Calculated properties

MoRu4 (space group P-6m2) / GGA-PBEsol / DOS within ~0.4 eV of EF 0.909 states/eV per atom
BaHgPb (space group C2/m), point defect Sr_{Ba}, 12.5% Sr / GGA-PBEsol / DOS within ~0.4 eV of EF 0.347 states/eV per atom
ZrTa4C5 (space group R-3m), B substituting for C (site 3 of 3), 20% B / revPBE / DOS within ~0.4 eV of EF 0.297 states/eV per atom
LiMg2Ag (space group Fm-3m) / GGA-PBE / DOS within ~0.4 eV of EF 0.326 states/eV per atom
AlB2N2P (space group Imm2), neutral P vacancy, 30-atom cell / GGA-PBEsol / DOS within ~0.4 eV of EF 0.120 states/eV per atom
Zr2CS MAX phase (space group P63/mmc), neutral Zr vacancy, 32-atom cell / r²SCAN / DOS within ~0.4 eV of EF 0.253 states/eV per atom
rocksalt AlAs (space group Fm-3m) / r2SCAN+SOC / DOS within ~0.4 eV of EF 0.311 states/eV per atom
Pd, point defect Cu_{Pd}, 12.5% Cu / GGA-PBEsol / DOS within ~0.4 eV of EF 1.288 states/eV per atom
GaAlNAs (space group P3m1), point defect Cd_{Ga}, 1 in 9 / GGA-PBE / DOS within ~0.4 eV of EF 0.143 states/eV per atom
HfTaN2 (space group P-6m2) / GGA-PBE / DOS within ~0.4 eV of EF 0.342 states/eV per atom
Ba2ZrNbO6 (space group P4/mmm), neutral Li interstitial, 30-atom cell / GGA-PBE / DOS within ~0.4 eV of EF 0.231 states/eV per atom
LaTi3Si4 (space group Pm), point defect Sb_{Si} (site 3 of 4), 25% Sb / r²SCAN / DOS within ~0.4 eV of EF 0.587 states/eV per atom
β-NiAl, point defect Ga_{Al}, 1 in 16 / GGA-PBEsol / DOS within ~0.4 eV of EF 0.428 states/eV per atom
ordered In0.5Ga0.5P (space group R-3m), neutral point defect Ga_{P}, 28-atom cell / GGA-PBE / DOS within ~0.4 eV of EF 0.318 states/eV per atom
WTiC2 (space group P-6m2) / GGA-PBE / DOS within ~0.4 eV of EF 0.385 states/eV per atom
TiMoCoAl5 (space group P4/mmm), neutral point defect v_{Al} (next to 8 Al and 4 Mo), 32-atom cell / GGA-PBE / DOS within ~0.4 eV of EF 0.830 states/eV per atom
WSiC2 (space group P63mc), neutral W vacancy, 32-atom cell / AM05 / DOS within ~0.4 eV of EF 0.358 states/eV per atom
TaWTe4 (space group P-6m2) / r2SCAN+rVV10 (remark: doubtful: the average over energy may be far from the value at the Fermi level itself, and can even change the other way) / DOS within ~0.4 eV of EF 0.411 states/eV per atom
MoP (space group P3m1), point defect Se_{P}, 1 in 18 / GGA-PBEsol / DOS within ~0.4 eV of EF 0.400 states/eV per atom
ordered Ta0.8Nb0.2C (space group R-3m), point defect W_{Ta} (site 1 of 2), 25% W / DFT-LDA / DOS within ~0.4 eV of EF 0.343 states/eV per atom
CoNiCuAl (space group I-4m2) / GGA-PBEsol / DOS within ~0.4 eV of EF 1.094 states/eV per atom / spin polarization around the Fermi energy -43.50 % / maximum atom-resolved spin moment 0.700 μB
Pb3Ge2Si (space group P3m1) / GGA-PBE / DOS within ~0.4 eV of EF 0.166 states/eV per atom
HfVSi (space group P4/nmm), point defect Al_{Si}, 1 in 8 / GGA-PBEsol / DOS within ~0.4 eV of EF 0.525 states/eV per atom
PbCdTe2 (space group R-3m), point defect Sb_{Te}, 1 in 14 / DFT-LDA / DOS within ~0.4 eV of EF 0.239 states/eV per atom